Within optB88-vdW//rev-vdW-DF2, the elementary step Ni(CH2CHCH2)* + H* → Ni* + CH3CHCH2* on NiAl(100) with Al termination (remark: this method puts whole depositions too far uphill) is found to have a reaction energy (each species adsorbed separately) of 0.16 eV.
the reaction Hf(N(CH3)2)2Cp(NH)* → Hf(N(CH3)2)2(Cp)* + NH* on Hf/N-terminated HfN(100) was studied in r2SCAN+rVV10//rev-vdW-DF2 (remark: this method puts whole depositions too far uphill), where its reaction energy (each species adsorbed separately) equals 1.53 eV.
Within RPBE//rev-vdW-DF2, SiH4* dissociation to SiH3* + H* on the (111) face of Si-terminated CoSi2 carrying 1.8 PF3 per nm² (1.12 nm² cell) (remark: not checked against measurements) is found to have a reaction energy (each species adsorbed separately) of -0.68 eV.
the dissociation of adsorbed N2H4 into 2 adsorbed NH2 on Mo(110) at an acac precoverage of 2.3 nm⁻² (1.75 nm² cell, acac: acetylacetonate) was studied in optB88-vdW//rev-vdW-DF2 (remark: not checked against measurements; the layer rearranges into a lower form than its reference; the layer has a lower arrangement that the search missed), where its reaction energy (each species adsorbed separately) equals -2.25 eV.
Within r2SCAN+rVV10, the reaction SbH* → Sb* + H* (decomposition of an adsorbed fragment; the group's H moves to a surface Ge atom that is bonded to its site) bridging neighbouring atoms of two dimers in one row (Ge and Ge) on clean Si(001)-2×1 apart from a top layer of Ge (2.36 nm² cell) (remark: not checked against measurements; a state with two lone dangling bonds may have a lower, spin-polarized form) is found to have a reaction energy of -0.23 eV.
H loss from SiH3CH3* to give SiH2CH3* and H* on the Si-terminated (10-12) facet of TaSi2 already carrying 6.5 I adatoms per nm² (1.53 nm² cell) was studied in optB88-vdW//rev-vdW-DF2 (remark: not checked against measurements; the surface itself rearranges; an adsorbed state may be short-lived; the search may have missed a lower arrangement of the layer), where its reaction energy (each species adsorbed separately) equals 0.81 eV.
The reaction Ga-O + NH3 → Ga-NH2 + H-O of one molecule with one Ga-O bond in a-Ga2O3 (at one 1.88 Å bond picked as typical, with the attacked Ga bonded to 4 O, and the leaving O to 3 Ga at angles of 123° and 136° to the bond) was studied in r2SCAN on r2SCAN+rVV10 geometries (remark: the same calculation in r2SCAN+rVV10 missed its lab check on reaction energies; a learned potential made the glass; other bonds change too; the search is unsure in glasses with a metal; the attacked bond doesn't fully break), where its reaction energy (from the free gas and the empty glass, negative if favourable) equals 0.72 eV.
Within r2SCAN+rVV10, the reaction Zn-O + H2 → Zn-H + H-O of one molecule with one Zn-O bond in a-Zn2SiO4 (at one 3.36 Å bond picked for a low transition state, with the attacked Zn bonded to 3 O, and the leaving O to 1 Si and 2 Zn at angles of 65°, 113° and 139° to the bond) (remark: this method missed its lab check on reaction energies; a learned potential made the glass; other bonds change too; the search is unsure in glasses with a metal; reducing the cations instead may be far more favourable; the attacked bond doesn't fully break; counted from a lower form of the glass) is found to have a reaction energy (from the free gas and the empty glass, negative if favourable) of -0.57 eV.
the reaction Cu(CH3NC(CH3)NCH2)* → Cu* + CH3NC(CH3)NCH2* on Cu(111) was studied in RPBE//rev-vdW-DF2 (remark: this method puts whole depositions too far uphill), where its reaction energy (each species adsorbed separately) equals 0.32 eV.
The reaction NH3 → NH2* + H* (dissociative adsorption) on bare α-quartz SiO2(0001), closed by siloxane bridges (1.44 nm² cell) was studied in HSE06-D3(BJ)//r2SCAN+rVV10 (remark: not checked against measurements; another bond may react more easily; may be largely strain), where its reaction energy (from the separated reactants to the product) equals 1.72 eV.
Within RPBE//rev-vdW-DF2, the surface reaction cyclo[CH(SiCl3)CHCHCHCH]* → (C5H5)* + SiCl3* over the Si/Ti-terminated (0001) plane of Ti5Si3 (remark: not checked against measurements; the program warned about an electronic state) is found to have a reaction energy (each species adsorbed separately) of -2.10 eV.
the reaction SiH4* + Cl* → SiH3* + HCl* on Si-terminated PtSi(011) (axes b < a < c) precovered with 6.3 Cl per nm² (1.58 nm² cell) was studied in r2SCAN+rVV10//rev-vdW-DF2 (remark: not checked against measurements; the layer rearranges into a higher form than its reference, and a lower one may exist; the surface itself rearranges), where its reaction energy (each species adsorbed separately) equals -0.14 eV.
The reaction PH2C(CH3)3(g) → PHC(CH3)3* + H* (dissociative adsorption) at the two atoms of one dimer (bare As and bare As) on clean InAs(001)-β2(2×4) (the dimer is a top one, 2.96 nm² cell) was studied in HSE06-D3(BJ)//r2SCAN+rVV10 (remark: not checked against measurements), where its reaction energy (from the separated reactants to the product) equals -0.54 eV.
Within PBE0-D3(BJ) on r2SCAN+rVV10 geometries, the reaction Si-O + H2O → Si-OH + H-O of one molecule with one Si-O bond in a-TiSi2O6 (at one 1.64 Å bond picked for a low product, with the attacked Si bonded to 4 O, and the leaving O to 1 Si and 1 Ti at an angle of 140° to the bond) (remark: the same calculation in r2SCAN+rVV10 missed its lab check on reaction energies; a learned potential made the glass; the search is unsure in glasses with a metal) is found to have a reaction energy (from the free gas and the empty glass, negative if favourable) of -1.14 eV.
Within rev-vdW-DF2, *CH3CH(CH3)NCHCHNC(CH3)CH3 → *CH3CH(CH3)NCHCNC(CH3)CH3 + *H over Ni(111) (remark: not checked against measurements) is found to have a reaction energy (each species adsorbed separately) of -0.22 eV.
Within rev-vdW-DF2//r2SCAN+rVV10, the reaction SiH2Cl2 → SiH2Cl* + Cl* (dissociative adsorption) on Ti(0001) surface, no adsorbates or surface termination groups (1.19 nm² cell) (remark: not checked against measurements; its electronic state is in doubt; other bonds change too; r2SCAN+rVV10's magnetism here may be an artefact) is found to have a reaction energy (from the separated reactants to the product) of -5.40 eV.
The etch step (*C)2SiF2 + HF(g) + H2O(g) → (*C)SiF3 + *CH + H2O(g) (HF breaking the Si-C back bond, with H2O as the proton's relay; once the site has reacted with 1 HF) on 4H-SiC(0001), with one H on each top Si atom (0.98 nm² cell) was studied in r2SCAN+rVV10 (remark: not checked against measurements; on the hexagonally stacked one of this polytype's two terraces; other bonds change too), where its reaction energy (from the separated reactants to the separated products) equals -0.73 eV and its reaction energy (from the separated reactants to the adsorbed products, before desorption) equals -0.88 eV.
Within rev-vdW-DF2, the reaction cyclo[CH(SiCl)CHCHCHCH]* → (Cp)* + SiCl* on Si-terminated Mo5Si3(110) (remark: not checked against measurements) is found to have a reaction energy (each species adsorbed separately) of 0.34 eV.
The reaction Si-O + NH3 → Si-NH2 + H-O of one molecule with one Si-O bond in a-CaMgSi2O6 (at one 1.6 Å bond picked as typical, with the attacked Si bonded to 4 O, and the leaving O to 1 Si, 1 Mg and 1 Ca at angles of 118° and 144° to the bond) was studied in r2SCAN on r2SCAN+rVV10 geometries (remark: the same calculation in r2SCAN+rVV10 missed its lab check on reaction energies; a learned potential made the glass; other bonds change too; the search is unsure in glasses with a metal), where its reaction energy (from the free gas and the empty glass, negative if favourable) equals 1.21 eV.
The etch step *Ta + *OH + HF(g) → *Ta-F + H2O(g) (HF turning OH into H2O) on amorphous Ta2O5 slab terminated with OH at an areal density of 4.7 nm⁻² (at a site with one Ta that starts bonded to O at 1.90, O at 1.90, O at 1.90, O at 2.04, O at 2.09 and O at 2.10 Å, 1.27 nm² cell) was studied in HSE06-D3(BJ)//r2SCAN+rVV10 (remark: not checked against measurements; one patch of a glass that a learned potential made; the surface is metastable, as it has a lower form), where its reaction energy (from the separated reactants to the separated products) equals 0.49 eV, its reaction energy (from the separated reactants to the separated products, at the best site found) equals -0.53 eV and its reaction energy (from the separated reactants to the adsorbed products, before desorption) equals -0.69 eV.
Within r2SCAN on r2SCAN+rVV10 geometries, the reaction Si-O + CH3OH → Si-OCH3 + H-O of one molecule with one Si-O bond in borophosphosilicate glass (BPSG) with 3 B and 2 P atoms per 14 Si atoms (Si28B6P4O75 cell) (mean over 3 typical bonds) (remark: the same calculation in r2SCAN+rVV10 missed its lab check on reaction energies; the glass is a bond-switching model) is found to have a reaction energy (from the free gas and the empty glass, negative if favourable) of 0.84 eV.
Within HSE06-D3(BJ)//r2SCAN+rVV10, the reaction SbCl3(g) → SbCl2* + Cl* (dissociative adsorption; the two halves go to opposite ends of two neighbouring dimers) at whichever two nearby dimer atoms give the lowest path (bare Ge and bare Ge) on clean Ge(001)-2×1 (2.56 nm² cell) (remark: not checked against measurements) is found to have a reaction energy (from the separated reactants to the product, at the best site found) of -2.61 eV.
The reaction As-Se + H2 → As-H + H-Se of one molecule with one As-Se bond in a-As2Se3 (at one 2.44 Å bond picked for a low transition state, with the attacked As bonded to 3 Se, and the leaving Se to 2 As at an angle of 84° to the bond) was studied in r2SCAN on r2SCAN+rVV10 geometries (remark: the same calculation in r2SCAN+rVV10 missed its lab check on reaction energies; a learned potential made the glass), where its reaction energy (from the free gas and the empty glass, negative if favourable) equals 0.37 eV.
the fragmentation of adsorbed CHCCHCHC into CCHCHC and CH adspecies on Al-terminated Ni2Al3(10-11) was studied in rev-vdW-DF2 (remark: not checked against measurements), where its reaction energy (each species adsorbed separately) equals -0.62 eV.